crystal & space group & method & result \\
\hline
MgNi$_4$Si$_6$ & I$\bar{4}$2m, no. 121 & DFT (r2SCAN) & imaginary part of the interband dielectric function at 0.5 eV 60; imaginary part of the interband dielectric function at 0.75 eV 82; imaginary part of the interband dielectric function at 1 eV 40; imaginary part of the interband dielectric function at 1.25 eV 26; imaginary part of the interband dielectric function at 1.5 eV 16; imaginary part of the interband dielectric function at 2 eV 12 \\
Ca$_2$Pd$_5$Zn$_2$Ga & P4/mbm, no. 127 & DFT (r2SCAN) & imaginary part of the interband dielectric function at 0.5 eV 41; imaginary part of the interband dielectric function at 0.75 eV 29; imaginary part of the interband dielectric function at 1 eV 45; imaginary part of the interband dielectric function at 1.25 eV 40; imaginary part of the interband dielectric function at 1.5 eV 23; imaginary part of the interband dielectric function at 2 eV 11 \\
ZrPd$_8$Ga$_2$ & C2/m, no. 12 & DFT (r2SCAN) & imaginary part of the interband dielectric function at 0.5 eV 87; imaginary part of the interband dielectric function at 0.75 eV 54; imaginary part of the interband dielectric function at 1 eV 41; imaginary part of the interband dielectric function at 1.25 eV 30; imaginary part of the interband dielectric function at 1.5 eV 23; imaginary part of the interband dielectric function at 2 eV 21 \\
Y$_5$Ge$_3$ & P6$_3$/mcm, no. 193 & DFT (r2SCAN) & imaginary part of the interband dielectric function at 3 eV 13; imaginary part of the interband dielectric function at 5 eV 9.6 \\
Ca$_4$Sb$_3$ & I$\bar{4}$3d, no. 220 & r2SCAN+rVV10 & imaginary part of the interband dielectric function at 0.5 eV 45; imaginary part of the interband dielectric function at 0.75 eV 14; imaginary part of the interband dielectric function at 1 eV 5.2; imaginary part of the interband dielectric function at 1.25 eV 4.6; imaginary part of the interband dielectric function at 1.5 eV 1.6; imaginary part of the interband dielectric function at 2 eV 0.38 \\
SrCa$_2$Au$_2$ & Cmc2$_1$, no. 36 & DFT (r2SCAN) & imaginary part of the interband dielectric function at 0.5 eV 61; imaginary part of the interband dielectric function at 0.75 eV 42; imaginary part of the interband dielectric function at 1 eV 39; imaginary part of the interband dielectric function at 1.25 eV 26; imaginary part of the interband dielectric function at 1.5 eV 18; imaginary part of the interband dielectric function at 2 eV 9.0 \\
TaNb$_{14}$Pd & Cmmm, no. 65 & DFT (r2SCAN) & imaginary part of the interband dielectric function at 0.5 eV 132; imaginary part of the interband dielectric function at 0.75 eV 74; imaginary part of the interband dielectric function at 1 eV 48; imaginary part of the interband dielectric function at 1.25 eV 33; imaginary part of the interband dielectric function at 1.5 eV 27; imaginary part of the interband dielectric function at 2 eV 23 \\
Ti2CrRh & P4/mmm & DFT (r2SCAN) & imaginary part of the interband dielectric function at 3 eV 21; imaginary part of the interband dielectric function at 5 eV 13 \\
Ba$_2$InReO$_6$ & Fm$\bar{3}$m, no. 225 & DFT (r2SCAN) & imaginary part of the interband dielectric function at 0.5 eV 1.1; imaginary part of the interband dielectric function at 0.75 eV 0.09; imaginary part of the interband dielectric function at 1 eV 0.00; imaginary part of the interband dielectric function at 1.25 eV 0.00; imaginary part of the interband dielectric function at 1.5 eV 0.00; imaginary part of the interband dielectric function at 2 eV 0.01 \\
KLi4Pd3F12 & Im-3 & DFT (r2SCAN) & imaginary part of the interband dielectric function at 3 eV 0.33; imaginary part of the interband dielectric function at 5 eV 0.90 \\
Tb$_5$Tl$_3$ & I4/mcm, no. 140 & DFT (r2SCAN) & imaginary part of the interband dielectric function at 3 eV 9.5; imaginary part of the interband dielectric function at 5 eV 8.5 \\
Pd$_5$AuH$_4$ & C2/m, no. 12 & DFT (r2SCAN) & imaginary part of the interband dielectric function at 3 eV 8.6; imaginary part of the interband dielectric function at 5 eV 4.2 \\